(11-20)-oriented Ga4NP3 surface (P3m1), t_film = 5.5 Å / DFT (r2SCAN) / conduction band minimum below the vacuum level 4.28 eV
(100)-oriented NaCsPo surface (P4/nmm), t_film = 13.4 Å / DFT (r2SCAN) / conduction band minimum below the vacuum level 2.06 eV
(010)-oriented Cd2BeSeTe2 surface (Imm2), t_film = 4.3 Å / DFT-PBEsol / conduction band minimum below the vacuum level 3.25 eV
CdPSe2S (C2/m), 2D sheet, 2-layer-thick film / rVV10 / conduction band minimum below the vacuum level 4.70 eV
(010)-oriented Bi2MnMgS4Br2 surface (C2/m), t_film = 7.8 Å / DFT-PBEsol (remark: not the ground state) / conduction band minimum below the vacuum level 4.19 eV
(11-20)-oriented HgBeS2 surface (R3m), t_film = 7.5 Å / r2SCAN+D4 / conduction band minimum below the vacuum level 4.14 eV
(10-10)-oriented CdSr2O3 surface (P-3m1), t_film = 12.3 Å / r2SCAN+D4 / conduction band minimum below the vacuum level 2.13 eV
Bi2Sb2S3Te3 (Pm), 2D sheet, 2-layer-thick film / DFT (LDA) / conduction band minimum below the vacuum level 4.87 eV
(10-11)-oriented Be2CaP2 surface (P-3m1), t_film = 8.7 Å / DFT-PBEsol / conduction band minimum below the vacuum level 2.95 eV
Cd4ZnTe5 (I-4), (100) surface, 20.2 Å film / N12-SX / conduction band minimum below the vacuum level 3.87 eV
KBiO2 (C2/c), (100) surface, 12.8 Å film / DFT-PBEsol / conduction band minimum below the vacuum level 3.32 eV
Cu2HgGeS3Te (Cm), (010) surface, 4.0 Å film / optB88-vdW / conduction band minimum below the vacuum level 4.58 eV